1. trigonal Mo3WSeTe7 (space group P3m1), neutral point defect Vac(Te) (site 7 of 7), 36-atom supercell, referenced to the pure elements: r2SCAN+rVV10 formation energy E_f 2.84 eV
2. cubic Ti6Ni7Ga16 intermetallic (space group Fm-3m), neutral point defect Vac(Ni) (site 1 of 2), 29-atom supercell, referenced to the pure elements: DFT (PBEsol) formation energy E_f 0.92 eV
3. monoclinic Sn2Si3C4Ge (space group Cm), neutral point defect Ge(Si) (next to 2 C), 30-atom supercell, referenced to the pure elements: PET-MAD-S 1.6 (machine-learned potential) formation energy E_f 0.79 eV
4. Hf4ZrC5 (space group C2/m), neutral Hf vacancy (site 2 of 2), 30-atom cell, from the pure elements: r2SCAN meta-GGA formation energy E_f 9.73 eV
5. HfZrN2 (space group P-3m1), neutral N vacancy (next to 6 Zr), 32-atom cell, from the pure elements: DFT (PBE) (remark: doubtful: it includes the strain energy of another functional's geometry) formation energy E_f 3.43 eV
6. rhombohedral palladium nickel silicide PdNiSi4 (space group R-3m), neutral point defect Vac(Ni), 24-atom supercell, referenced to the pure elements: DFT (PBEsol) formation energy E_f 2.34 eV
7. tetragonal elemental silicon (Si) (space group I41/amd), neutral point defect Vac(Si), biaxially strained by -0.8% in the (001) plane, supercell of 32 atoms, pure-element chemical potentials: DFT (PBEsol) formation energy E_f 3.34 eV; vs measured: Si (Fd-3m): vacancy formation energy 3.6 eV (error 0.5 eV)
8. tetragonal titanium iridium oxide TiIrO4 (space group I-4m2), neutral point defect Ir(Ti), 30-atom supercell, referenced to the pure elements: DFT (PBE) formation energy E_f 7.29 eV
9. rhombohedral titanium tantalum niobium carbide Ti2TaNbC4 (space group R3m), neutral point defect Nb(Ti) (site 2 of 2), 32-atom supercell, referenced to the pure elements: MACE-MPA-0 (machine-learned potential) formation energy E_f 0.66 eV
10. Ta2NbN3 (space group P3), neutral Nb vacancy (6-fold site), 36-atom cell, from the pure elements: DFT (PBEsol) formation energy E_f 4.16 eV
11. hexagonal MoSSe (space group P-6m2), neutral point defect Vac(Mo) (next to 6 Se), 24-atom supercell, referenced to the pure elements: MACE-MPA-0 (machine-learned potential) (remark: doubtful: it includes the strain energy of another functional's geometry) formation energy E_f 3.92 eV
12. alpha-trigermanium tetranitride, neutral point defect Vac(N) (site 2 of 4), 28-atom host supercell, N-rich regime: PET-OMat-S (machine-learned potential) formation energy E_f 2.38 eV
13. In2GaB3N3P3 (space group P31m), neutral P interstitial, 36-atom cell, from the pure elements: vdW-DF-C09 (remark: doubtful: it includes the strain energy of another functional's geometry) formation energy E_f 4.22 eV
14. monoclinic titanium molybdenum carbide Ti4Mo4C5 (space group Cm), neutral point defect Vac(Ti) (site 1 of 3), 26-atom supercell, referenced to the pure elements: DFT (PBE) formation energy E_f 4.60 eV
15. trigonal AlInAsSb (space group P3m1), neutral point defect Vac(Sb), 36-atom supercell, referenced to the pure elements: SCAN (remark: doubtful: it includes the strain energy of another functional's geometry) formation energy E_f 3.39 eV
16. orthorhombic SnSiO4 (space group Cmmm), neutral point defect Si(Sn), 24-atom supercell at -1.5% (010) epitaxial strain ({110} in tetragonal indexing), pure-element chemical potentials: PBE+D3(BJ) formation energy E_f -3.91 eV